Q: What does r2SCAN+rVV10 give for the ligand transfer O* + TiF4 → O-TiF3* + F*, which hands F to a top Mo atom (originally bonded to 6 O) on clean α-MoO₃(010) surface (1.29 nm^2 surface supercell) (remark: the slab may be too thin)?
A: The q_Bader(Mo, reacting atom) at the TS is 2.90 e, the q_Bader(O, reacting atom) at the TS is -1.01 e, the q_Bader(Ti, reacting atom) at the TS is 2.40 e and the q_Bader(F, reacting atom) at the TS is -0.64 e.

Task: estimate the r2SCAN+rVV10 result for the reaction O-H* + MoOF4 → O-MoOF3* + HF at a full inhibitor layer of bis(dimethylamino)dimethylsilane (bound by SiMe2(NMe2)2 + H* → SiC4H12N* + C2H7N; 2.1 per nm²), less one molecule per cell, on OH-terminated amorphous SiO₂ (4.1 OH nm⁻²) (simulation cell cross-section 1.45 nm²) (remark: one patch of a glass that a learned potential made; the reference layer relaxed to a lower form; the slab has a lower form).
Answer: q_Bader of the reacting Mo atom at the transition state 3.00 e and q_Bader of the reacting F atom at the transition state -0.75 e

Q: What does r2SCAN+rVV10 give for the reaction aniline → C6H6N* + H* (by C-H scission, on the surface's metal atoms) on O-precovered Mo(110) (θ = 0.5 ML, threefold hollows, 2×1 structure) (simulation cell cross-section 1.12 nm²)?
A: The q_Bader of the reacting Mo atom at the transition state is 0.68 e, the q_Bader of the reacting C atom at the transition state is -0.21 e and the q_Bader of the reacting H atom at the transition state is -0.17 e.

Q: What does r2SCAN+rVV10 give for the reaction MoO2Cl2 → MoO2Cl* + Cl* at a full inhibitor layer of butanal (bound by butanal → C4H7O* + ½ H2; 4.0 per nm²) on bare W(110) slab (simulation cell cross-section 1.48 nm²)?
A: The q_Bader of the reacting Mo atom at the transition state is 2.22 e and the q_Bader of the reacting Cl atom at the transition state is -0.64 e.

Task: estimate the r2SCAN+rVV10 result for the reaction MoO2Cl2 → MoOCl2* + O* at a full inhibitor layer of acetylacetone (enol) (bound by Hacac → C5H7O2* + ½ H2; 2.7 per nm²) on bare Co(0001) slab (simulation cell cross-section 1.47 nm²) (remark: the inhibitors move aside, over an unknown barrier).
Answer: q_Bader of the reacting Mo atom at the transition state 1.92 e and q_Bader of the reacting O atom at the transition state -1.06 e

Q: What does r2SCAN+rVV10 give for the reaction MoCl5 → MoCl4* + Cl* at a full inhibitor layer of acetylacetone (enol) (bound by Hacac → C5H7O2* + ½ H2; 2.4 per nm²) on bare Pt(111) slab (simulation cell cross-section 1.67 nm²) (remark: a surface atom is drawn up, over an unknown barrier; an unconfirmed saddle; the inhibitors move aside, over an unknown barrier)?
A: The q_Bader of the reacting Mo atom at the transition state is 1.81 e and the q_Bader of the reacting Cl atom at the transition state is -0.50 e.

Q: What does r2SCAN+rVV10 give for the etch step CCl4(g) → CCl3 (near the surface, with no covalent bond to it) + Cl (on 3 Mo) (CCl4 breaking its C-Cl bond) on monolayer MoS2, with one top S in 16 missing (1.40 nm^2 surface supercell)?
A: The q_Bader(Mo, reacting atom) at the TS is 1.23 e, the q_Bader(C, reacting atom) at the TS is 0.44 e and the q_Bader(Cl, reacting atom) at the TS is -0.34 e.